First-principles data

Calculations on ordered K0.5Na0.5CuTe0.5Se0.5 [C2/m] with r2SCAN yield a volume of 24.0 Å³ per atom.
Calculations on CdZn2Se3 [P3m1] (at 4.5 GPa) with LDA (remark: without LO-TO splitting) yield a top optical phonon of 258 cm⁻¹.
With r2SCAN, we obtain for Sc4OSe3 [Cmmm] an energy of formation of -2.00 eV per atom.
Calculations on In3GaP3As [R3m] with HSE06 yield a theoretical band gap of 0.84 eV.